zinc-blende Al₀.₇₅Sc₀.₂₅N doped with 12.5% Zn on the cation sublattice and compensated by 4.17% vacancies on the N sublattice (zero stress, one Al₃₀Sc₁₂Zn₆N₄₆ special quasirandom structure (SQS)) was studied in r2SCAN+rVV10, where its effective coordination number around N equals 3.8 and its mean N bond length equals 1.935 Å. the surface reaction SiI* + H* → HI* + Si* on the Cu(111) surface was studied in rev-vdW-DF2 (remark: not checked against measurements), where its reaction energy with each species adsorbed separately equals 1.31 eV. Within r2SCAN, an H atom (of a hydroxyl; nearest O at 1.042 and 1.48 Å; its O has Zn at 2.05 Å (which has 4 O), In at 2.10 Å (5 O), Zn at 2.10 Å (4 O)) at interstitial H (charge +1; as a hydroxyl; nearest metals Zn at 2.5 Å, In at 2.6 Å, Ga at 2.6 Å, Zn at 2.6 Å and Zn at 2.8 Å) in low-density non-crystalline InGaZnO₄ (mass density 4.75 g/cm³) (remark: such values missed their lab check, which had only other elements; a learned potential made the glass; includes a lasting rearrangement of the glass) is found to have a ²H QCC (C_Q) of 0.116 MHz and an asymmetry parameter of the nuclear quadrupole interaction of 0.18. the gas-phase dissociative ionization e⁻ + GeCl3(OMe) → GeCl2(OMe) + Cl⁺ + 2 e⁻ was studied in ωB97M-V//ωB97X-D3(BJ) (remark: not checked against measurements), where its thermochemical threshold Eth(0 K) equals 16.86 eV. The reaction Si-O + H2 → Si-H + H-O of one molecule with one Si-O bond in Si₂₂C₂₂O₃₃H₆₆ supercell representing low-k OSG (SiCOH) with one terminal methyl per Si (at the bond with the lowest-energy activated complex found) was studied in rev-vdW-DF2 on r2SCAN+rVV10 geometries (remark: barely checked against measurements; the glass is a bond-switching model; probably about 0.2 eV too low, to judge by coupled cluster on molecules), where its energy barrier relative to the most stable pre-reaction complex at the bond equals 2.47 eV. A Si dangling bond (backed by two Si and one Ge, a centre of the Pb family) near the interface of SiO₂/Si₀.₅Ge₀.₅(001) interface with the Si₀.₅Ge₀.₅ strained to Si (0.9 Å into the Si0.5Ge0.5 from interface 1, total charge +1, reaction: Si-H + H on an anion → bare Si + H2) was studied in r2SCAN + harmonic transition-state theory (remark: one path at one site in one model; a lower spin state wasn't relaxed; only H's modes are counted; no tunnelling; the same calculation in HSE06 missed its lab check), where its deuterium kinetic isotope effect (kH/kD) for the backward reaction at 125 °C equals 1.9 and its deuterium kinetic isotope effect (kH/kD) for the backward reaction at 400 °C equals 1.9. Within r2SCAN, Au(Si)-Al(Si) in silicon (Si) (spin state with total moment 2 μB for defect charge 0 and 1 μB for defect charge -1) (remark: the spin is unsure; a lower electronic state was found; such barriers missed their lab check, and real ones can be far lower) is found to have a non-radiative electron-capture barrier by Marcus theory, starting from charge state 0 of 0.17 eV and an Eb (Marcus), hole capture, q = -1 of 0.26 eV. the reaction HF + Si₂H₆ → SiH₃F + SiH₄ in aqueous solution (undissociated solutes at 1 mol L⁻¹ in pure water, no explicit solvent molecules) was studied in ωB97M-V/SMD//B3LYP-D4 (remark: checked against only a few measurements; the continuum hydrates HF too weakly), where its free energy of reaction ΔGr (T = 25 °C) equals -116.2 kJ mol⁻¹ and its electronic reaction energy equals -111.5 kJ mol⁻¹. gaseous AlCl3(CO)⁻ (doublet, anion of: carbonyltrichloroaluminium) was studied in ωB97X-D3(BJ), where its vibrational zero-point energy equals 0.303 eV, its lowest vibrational frequency in the harmonic approximation equals 61 cm⁻¹ and its highest ν_harm equals 1912 cm⁻¹. Within HSE06 on r2SCAN geometries, interstitial H (charge 0; as H on metal; nearest metals Zn at 1.8 Å, In at 2.0 Å, Zn at 2.8 Å, Zn at 2.9 Å and Zn at 3.0 Å) in a-In-Zn-O (cation ratio In:Zn = 1:5) (remark: not checked against measurements; a learned potential made the glass; the structure isn't a minimum in HSE06; this form is never the stable one in HSE06) is found to have a standard deviation of the complete electron paramagnetic resonance line shape from hyperfine coupling to indium, gallium and hydrogen nuclei of 27.9 mT, an overall ESR hyperfine broadening from In, Ga and H nuclei (standard deviation σ, single dominant nucleus excluded) of 17.2 mT and a PR_spin (fraction of cell, ≈150 atoms) of 0.039. polar orthorhombic HfO₂ (space group Pca2_1) with 12.5% of the cations replaced by Ga and 12.5% by Ta (no applied stress, Hf₂₄Ga₄Ta₄O₆₄ quasirandom supercell (one configuration), homogeneous reversal via polar-spacer layer interchange) was studied in r2SCAN (remark: the same calculation in r2SCAN+rVV10 missed its lab check; real films switch at far lower fields), where its intrinsic Ec from the steepest slope of the path (forward) equals 14.0 MV/cm and its ideal coercive field from the steepest point of the switching energy profile, backward equals 9.4 MV/cm. An O atom (bonded to 3 In and 1 Ga; to 3 In without the defect; 2.96 Å from the defect) at an O vacancy holding one H (charge +1; as H on metal; the missing O was bonded to 3 In and 1 Ga; nearest metals In at 2.0 Å, In at 2.2 Å, In at 2.3 Å, Ga at 2.9 Å and In at 3.7 Å) in a-In-Ga-O (cation ratio In:Ga = 3:1) was studied in r2SCAN (remark: such values missed their lab check; a learned potential made the glass), where its NQCC C_Q for ¹⁷O equals -1.21 MHz and its asymmetry parameter of the nuclear quadrupole interaction equals 0.71. The reaction Ga* + TMEDA(g) → Ga(TMEDA)* (TMEDA = tetramethylethylenediamine) at a top Ga atom (originally bonded to 5 F) on five-coordinate site of GaF₃(01-12) (surface unit cell of 2.01 nm²) was studied in r2SCAN+rVV10 (remark: not checked against measurements), where its reaction energy ΔE for taking up the ligand equals -3.34 eV. Diffusion of the F(O)-Vac(O) complex in zinc(II) oxide (ZnO) (path: the lowest for long-range travel within one plane, charge +1) was studied in PBEsol (remark: a rival form or path lies close; not checked against measurements), where its lowest principal value of the elastic dipole difference, saddle point minus orientation-averaged ground state (positive = expansive) equals 8.8 eV, its middle eigenvalue of ΔP = P_saddle − ⟨P_ground state⟩, with ⟨ ⟩ the average over orientations (positive for lattice expansion) equals 10.0 eV and its maximum eigenvalue of the elastic dipole difference P_saddle − ⟨Pgs⟩, with ⟨ ⟩ the average over orientations (positive = expansive) equals 14.2 eV. One Ar atom in TiO₂ (amorphous) (at the migration bottleneck of one glass model, centred 1.37 Å from the nearest atom before gas insertion, tightest contact 2.49 Å from guest Ar to host O) was studied in PBE0-D3(BJ) on r2SCAN+rVV10 geometries (remark: not checked against measurements; a learned potential made the glass; bonds of the glass change; what the saddle joins is unconfirmed; the barrier is only a lower bound for its path; a lower path may be missing; the top is approximate, as no saddle converged), where its ETS − E_gas for permeation (TS: highest point of the easiest path through the glass, gas: free-gas reference state) equals 4.08 eV and its bottleneck energy of the easiest diffusion path through the glass, relative to the most stable site equals 2.80 eV. gaseous NiCl2(NHMe2)⁺ (quartet, in loosely held pieces, cation of: dichloro(dimethylamine)nickel) was studied in ωB97M-V//ωB97X-D3(BJ) (remark: a ground state's spin is unsure), where its electronic energy difference E(doublet) − E(quartet) equals 0.03 eV. Si–N bond cleavage in Si(OH)₃-NH₂ (silicon nitride cluster model) via acid hydrolysis with aqueous H₃O⁺ (extra explicit waters: 4, etchant: 1 M, mechanism: associative) was studied in r2SCAN-D4/SMD//B3LYP-D4 (remark: this method missed its lab check; ωB97M-V's Si-N barriers are far below those from measured etch rates), where its Gibbs free energy barrier at 25 °C (largest rise from the reactants or any preceding minimum) equals 23.9 kJ mol⁻¹ and its log10(k_Eyring/s⁻¹) per bond at 25 °C with 1 mol/L etchant equals 8.6. Within rev-vdW-DF2//r2SCAN+rVV10, the reaction O-[C4H12NSi]* + Ta(NMe2)5 → O-Ta(NMe2)4* + [C4H12NSi]NMe2 (Ta(NMe2)5 = pentakis(dimethylamido)tantalum) at a full inhibitor layer of bis(dimethylamino)dimethylsilane (bound by SiMe2(NMe2)2 + H* → SiC4H12N* + C2H7N; 2.1 per nm²), less one molecule per cell, on amorphous SiO2 with 4.1 OH per nm² (1.45 nm² cell) (remark: not checked against measurements; from a constrained structure, not a true saddle; one patch of a glass that a learned potential made; the reference layer relaxed to a lower form; the slab has a lower form) is found to have an energy of the transition state with respect to the separated reactants of 1.13 eV and an Ea from the adsorbed state of 1.92 eV. a free-standing (0001) film of 2 cation layers cut from hexagonal (P-3m1) La2O3 (indexing cell: 3.9 × 3.9 × 6.1 Å, adsorbates: none) was studied in r2SCAN+rVV10 (remark: the same calculation in HSE06 missed its lab check; the k-mesh can miss a band edge), where its bulk-referenced ionization potential (average of the two surfaces) equals 6.03 eV. Within r2SCAN, oxygen interstitial defect in amorphous In-Ga-Zn oxide of metal composition In:Ga:Zn = 3:1:1 (at a site where it rests at charge 0 as a peroxide ion, with O bonded to Zn at 1.96 Å, In at 2.22 Å, In at 2.26 Å, and O bonded to Ga at 2.03 Å, Zn at 2.05 Å, In at 2.59 Å) (remark: a learned potential made the glass; not checked against measurements, and a related check on crystals missed; the RPA puts such levels lower in energy; one site in one model) is found to have a (0/−2) transition level below the conduction band of 0.69 eV. An unsupported nanowire of diameter 0.99 nm with its axis along [0001], made of hexagonal ruthenium metal (Ru) (P6₃/mmc) (24-atom repeat unit, axial transport at 300 K) was studied in PBEsol on rescaled r2SCAN geometries (remark: not checked against measurements; functionals differ widely on its moments), where its ballistic conductance Gb with EF shifted by -0.2 eV equals 11.7 G₀, its ballistic conductance Gb with EF shifted by -0.1 eV equals 9.49 G₀, its ballistic conductance Gb with EF shifted by +0.1 eV equals 12.6 G₀ and its ballistic conductance Gb with EF shifted by +0.2 eV equals 13.5 G₀. Within LC-ωPBE-D3(BJ)/SMD//B3LYP-D4, Si–Cl bond scission in SiCl₃-Cl by F⁻(aq) (extra explicit waters: 3, etchant: 1 M, mechanism: associative) (remark: this method missed its lab check; rough, as its top isn't a saddle) is found to have a Gibbs free energy barrier at 25 °C (largest rise from the reactants or any preceding minimum) of 45.2 kJ mol⁻¹ and a log10(k_Eyring/s⁻¹) per bond at 25 °C with 1 mol/L etchant of 4.9. Within r2SCAN+rVV10, a C atom (bonded to 3 H and Hf, and to 2 Mo of the surface) of intact adsorbed HfCp2Me2 on bare Mo(110) (coverage 0.89 per nm²) (remark: partly dissociated, with a bond stretched by over 18%; at best metastable, as a reacted form is lower) is found to have a length of the shortest carbon–hydrogen bond of 1.10 Å, a C-H bond length (max) of 1.14 Å, a d_C-Hf of 2.56 Å, a closest C–Mo contact distance to the surface of 2.31 Å, a longest C–Mo bond length to the surface of 2.50 Å and a Δz above the uppermost heavy atom of the adsorbate-free surface of 2.0 Å. Within ωB97M-V//r2SCAN+rVV10, the etch reaction ZrF4(s) + HI(g) → ZrF3I(g) + HF(g) of bulk ZrF4 (C2/c) (remark: only r2SCAN+rVV10 has a lab check's verdict) is found to have an overall reaction energy per atom removed of 2.97 eV.